single Fe atom adsorbed on a suspended 2H-MoS₂ monolayer
functional: r2SCAN+rVV10 + spin-orbit coupling
remark: such values missed their lab check
transition level above valence band (0/-1): 2.07 eV
transition level below conduction band (0/-1): -0.34 eV
transition level relative to the vacuum level (0/-1): -4.05 eV

4H-SiC (P63mc), W on Si's site, in its lowest form at each charge
functional: r2SCAN meta-GGA
remark: not checked against measurements
transition level above valence band (+2/+1): 0.74 eV
pressure coefficient of the transition level's height above the valence band (+2/+1): 5 meV/GPa
pressure coefficient of the transition level's depth below the conduction band (+2/+1): -3 meV/GPa

monoclinic HfO₂ (P2₁/c), Re_Hf defect, total spin moment of 3 μB in the -2 charge state and 2 μB in the -3 charge state, with a metastable structure in the -3 charge state
functional: HISS
remark: one charge is never the lowest (negative U); the spin is unsure; this method missed its lab check
transition level above valence band (-2/-3): 6.39 eV
transition level below conduction band (-2/-3): 0.19 eV

Co interstitial in a-Si₃N₄, most stable site in each amorphous cell, cell-averaged
functional: DD-PBE0 on r2SCAN geometries
remark: not checked against measurements; a learned potential made the glass; the guest binds to a flaw of the glass in some cells; charge or spin leaves the guest in some cells; an electronic state is unsure; inside a band
transition level above valence band (+3/+2): -0.10 eV

wurtzite GaN, Ge_Ga defect
functional: r2SCAN with HSE06 band edges + a hydrogenic model with r2SCAN's band mass
remark: the host's gap may be too narrow; this method missed its lab check
transition level above valence band (+1/0): 3.19 eV
transition level below conduction band (+1/0): 0.03 eV
measured: GaN (P63mc): defect level below the conduction band 30 meV (for Ge, donor, Ga site, optical studies)

rutile TiO₂, Asᵢ defect
functional: r2SCAN with HSE06 band edges + a polaron self-interaction correction
remark: a lower state may be missing; a charge may not be stable; the host's gap is unsure
transition level above valence band (+1/0): 3.28 eV
transition level below conduction band (+1/0): 0.10 eV

an adatom of Sb on free-standing monolayer InSe
functional: HSE06 hybrid DFT
remark: the defect holds the carrier little better than the perfect sheet does; such values missed their lab check
transition level above valence band (+2/+1): -0.19 eV
transition level below conduction band (+2/+1): 2.46 eV
transition level relative to the vacuum level (+2/+1): -6.63 eV

diamond cubic Si, Niᵢ–Zn_Si pair, total spin moment of 2 μB in the 0 charge state and 1 μB in the -1 charge state
functional: r2SCAN meta-GGA
remark: the spin is unsure; this method missed its lab check
transition level above valence band (0/-1): 0.53 eV
transition level below conduction band (0/-1): 0.25 eV

beta-Si₃N₄, Hᵢ–Hᵢ pair, lowest-energy configuration for each charge state
functional: HSE06 hybrid DFT
remark: the pair may not be bound; not checked against measurements
transition level above valence band (+2/0): 1.39 eV
pressure coefficient of the transition level's height above the valence band (+2/0): -11 meV/GPa
pressure coefficient of the transition level's depth below the conduction band (+2/0): 25 meV/GPa

wurtzite AlN (P6₃mc), Ru_Al defect, total spin moment of 2 μB in the -1 charge state and 3 μB in the -2 charge state
functional: r2SCAN meta-GGA
remark: the spin is unsure; this method missed its lab check
transition level above valence band (-1/-2): 3.71 eV
transition level below conduction band (-1/-2): 1.19 eV

S-site I in free-standing 2H-WS₂ single layer
functional: r2SCAN+rVV10 + spin-orbit coupling
remark: such values missed their lab check
transition level above valence band (+1/0): 0.97 eV
transition level below conduction band (+1/0): 0.74 eV
transition level relative to the vacuum level (+1/0): -4.75 eV
transition level above valence band (0/-1): 1.92 eV
transition level below conduction band (0/-1): -0.21 eV
transition level relative to the vacuum level (0/-1): -3.80 eV

alpha-quartz SiO₂, Hᵢ–C_O pair, total spin moment of 1 μB in the 0 charge state and 0 μB in the -1 charge state
functional: HISS
remark: this method missed its lab check
transition level above valence band (0/-1): 5.99 eV
transition level below conduction band (0/-1): 2.98 eV

monoclinic ordered Hf₀.₅Zr₀.₅O₂ (Pc), N_O–C_O pair, atomically ordered alloy, global-minimum geometry for each charge state q
functional: r2SCAN meta-GGA
remark: not checked against measurements
transition level above valence band (+1/0): 2.79 eV
pressure coefficient of the transition level's height above the valence band (+1/0): -14 meV/GPa
pressure coefficient of the transition level's depth below the conduction band (+1/0): 27 meV/GPa

orthorhombic Si₂ON₂ (Cmc2₁), P_Si defect
functional: r2SCAN with HSE06 band edges
remark: the host's gap may be too narrow; this method missed its lab check
transition level above valence band (+1/-1): 4.72 eV
transition level below conduction band (+1/-1): 1.90 eV

2H-WSe₂, Au_W defect
functional: DD-RSH-CAM
remark: spin-orbit coupling matters here, and is left out; less sure for a partly filled d or f shell; a charge may not be stable
transition level above valence band (-1/-2): 1.27 eV
transition level below conduction band (-1/-2): 0.24 eV

α-Al2O3 (R-3c), W on Al's site
functional: r2SCAN with HSE06 band edges
remark: spin-orbit coupling matters here, and is left out; less sure for a partly filled d or f shell; the host's gap may be too narrow
transition level above valence band (+2/+1): 3.21 eV
transition level below conduction band (+2/+1): 4.89 eV
transition level above valence band (+1/0): 4.35 eV
transition level below conduction band (+1/0): 3.76 eV
transition level above valence band (0/-1): 7.19 eV
transition level below conduction band (0/-1): 0.92 eV

P-for-S substitution in a suspended 2H Janus WSSe monolayer
functional: r2SCAN+rVV10
remark: the carrier is lower when delocalised; such values missed their lab check
transition level above valence band (+1/0): -0.34 eV
transition level below conduction band (+1/0): 2.19 eV
transition level relative to the vacuum level (+1/0): -6.01 eV

YAG (Y3Al5O12) (Ia-3d), interstitial Ta
functional: HSE06 hybrid DFT
remark: a lower state may be missing; spin-orbit coupling matters here, and is left out; less sure for a partly filled d or f shell; an unsure finite-size correction; the host's gap may be too narrow; this method missed its lab check
transition level above valence band (+5/+4): 2.95 eV
transition level below conduction band (+5/+4): 3.34 eV

cubic ordered Mg₀.₁₂₅Zn₀.₈₇₅Se (F4̄3m), Zr_Mg defect, alloy with ordered site occupancies
functional: HSE06 hybrid DFT
remark: less sure for a partly filled d or f shell; the host's gap may be too narrow
transition level above valence band (+2/+1): 1.43 eV
transition level below conduction band (+2/+1): 1.07 eV
transition level above valence band (+1/0): 2.37 eV
transition level below conduction band (+1/0): 0.12 eV

fluorite CeO₂, Ga_Ce defect
functional: DD-RSH-CAM
remark: r2SCAN misplaces the host's 4f levels; this method missed its lab check
transition level above valence band (+3/+2): 1.25 eV
transition level below conduction band (+3/+2): 3.89 eV
transition level above valence band (+2/+1): 1.74 eV
transition level below conduction band (+2/+1): 3.40 eV
transition level above valence band (+1/-1): 1.99 eV
transition level below conduction band (+1/-1): 3.14 eV

cubic C (Fd3̄m), B_C–B_C pair, lowest-energy configuration for each charge state
functional: r2SCAN meta-GGA
transition level above valence band (0/-1): 0.87 eV
pressure coefficient of the transition level's height above the valence band (0/-1): -2 meV/GPa
pressure coefficient of the transition level's depth below the conduction band (0/-1): 8 meV/GPa

monoclinic WO₃ (P2₁/c), S_O defect, site 4e (2 × W, mean bond length 1.97 Å)
functional: r2SCAN with HSE06 band edges
remark: a lower state may be missing; an unsure finite-size correction; the host's gap is unsure
transition level above valence band (+6/+4): 2.13 eV
transition level below conduction band (+6/+4): 0.97 eV

hydrogen ad-atom on a free-standing single sheet of hexagonal BN
functional: r2SCAN+rVV10
remark: such values missed their lab check
transition level above valence band (+1/0): 1.97 eV
transition level relative to the vacuum level (+1/0): -4.07 eV
transition level above valence band (0/-1): 2.38 eV
transition level relative to the vacuum level (0/-1): -3.66 eV

monoclinic Ga₂O₃, W_Ga defect, at the Ga site with 6 O neighbors (average distance 2.00 Å), spin moment 1 μB in the +2 charge state and 2 μB in the +1 charge state
functional: HSE06 hybrid DFT
transition level above valence band (+2/+1): 2.99 eV
transition level below conduction band (+2/+1): 1.22 eV

t-ZrO₂, Cu_Zr defect
functional: r2SCAN with HSE06 band edges
remark: less sure for a partly filled d or f shell; the host's gap may be too narrow; this method missed its lab check
transition level above valence band (-1/-2): 2.01 eV
transition level below conduction band (-1/-2): 3.70 eV
transition level above valence band (-2/-3): 3.71 eV
transition level below conduction band (-2/-3): 2.00 eV

amorphous indium gallium zinc oxide (In:Ga:Zn = 5:1:6 in atomic ratio) with interstitial oxygen, at a site where it rests at charge 0 as a peroxide ion, with O bonded to Zn at 2.15 Å, In at 2.26 Å, Zn at 2.45 Å, and O bonded to Zn at 2.01 Å, In at 2.23 Å, Ga at 2.32 Å
functional: HSE06 hybrid DFT
remark: a learned potential made the glass; not checked against measurements, and a related check on crystals missed; one site in one model
transition level above valence band (0/-2): 1.68 eV

single Ti atom adsorbed on a suspended 2H-MoTe₂ monolayer
functional: HSE06 hybrid DFT
remark: the same atoms are lower as another defect; such values missed their lab check
transition level above valence band (+2/+1): 0.11 eV
transition level below conduction band (+2/+1): 1.46 eV
transition level relative to the vacuum level (+2/+1): -5.11 eV
transition level above valence band (+1/0): 0.92 eV
transition level below conduction band (+1/0): 0.65 eV
transition level relative to the vacuum level (+1/0): -4.30 eV

N-doped amorphous Ga-Zn-O (one N_O, Ga:Zn = 5:1), site: O, original bonds: O–Ga 1.79 Å, O–Ga 1.88 Å, O–Ga 1.91 Å
functional: r2SCAN meta-GGA
remark: a learned potential made the glass; not checked against measurements, and a related check on crystals missed; one site in one model
transition level above valence band (+1/-1): 0.56 eV

rhombohedral ZnInGaO₄ (R3m), Gd_Zn defect
functional: r2SCAN with HSE06 band edges + a hydrogenic model with r2SCAN's band mass
remark: the host's gap may be too narrow; this method missed its lab check; 4f levels left out
transition level above valence band (+1/0): 3.00 eV
transition level below conduction band (+1/0): 0.03 eV

cubic GaAs, Oᵢ defect, lowest-energy configuration for each charge state
functional: HSE06 hybrid DFT
transition level above valence band (0/-2): 1.27 eV
pressure coefficient of the transition level's height above the valence band (0/-2): -18 meV/GPa
pressure coefficient of the transition level's depth below the conduction band (0/-2): 136 meV/GPa

Mo-site Ta in free-standing 2H-MoSe₂ single layer
functional: HSE06 hybrid DFT
remark: depends on the cell's size; such values missed their lab check
transition level above valence band (+1/0): -0.23 eV
transition level below conduction band (+1/0): 2.21 eV
transition level relative to the vacuum level (+1/0): -5.96 eV

1T-HfS₂ (P3̄m1), Ge_S defect
functional: G₀W₀@r2SCAN + r2SCAN+rVV10 relaxation energies
remark: a charge may not be stable; a doubtful quasiparticle; not converged with the cell's size; not checked against measurements
transition level above valence band (-1/-2): 1.93 eV